wadsleyite (Mg$_2$SiO$_4$), chromium incorporated on the silicon sublattice (CrSi), substituted fraction x = 1/4 by DFT (PBEsol) (remark: doubtful: two programs disagree under PBEsol) -> largest single-site spin moment (m$_{max}$) 1.778 μB
geikielite (TiMgO$_3$) (No. 148), bismuth incorporated on the magnesium sublattice (BiMg), substituted fraction x = 1/8 by hybrid DFT (HSE06) (remark: doubtful: it includes the strain energy of another functional's geometry) -> ΔE$_{sub}$ 6.45 eV
RhSrAs (No. 198) by DFT (PBEsol) -> K$_0$ 83 GPa
BeNaSb (No. 194), (11-20) surface, slab thickness = 8.3 Å by hybrid DFT (HSE06) -> IP 4.95 eV
Pb$_3$Yb (No. 221), (111) surface, slab thickness = 5.6 Å by DFT (r2SCAN) (remark: doubtful) -> density of electronic states g(E) within roughly 0.2 eV on either side of the Fermi level 0.848 states/eV per atom
ordered Cd$_{0.5}$Zn$_{0.5}$Se$_{0.5}$Te$_{0.5}$ (No. 31), copper incorporated on the zinc sublattice (CuZn), substituted fraction x = 1/8 by optPBE-vdW (remark: doubtful: it includes the strain energy of another functional's geometry) -> ΔE$_{sub}$ 1.31 eV
CuMg$_4$O$_5$ (No. 139), gold incorporated on the copper sublattice (AuCu), substituted fraction x = 1/5 by DFT (r2SCAN) -> ΔE$_{sub}$ 3.05 eV
Ca$_3$SiO (No. 74), chromium incorporated on the calcium sublattice (CrCa) (10-fold site), doped with 16.7% chromium by PBEsol+DMFT -> maximum PM-phase persistent d-shell moment 4.349 μB, largest instantaneous d-electron local moment 4.434 μB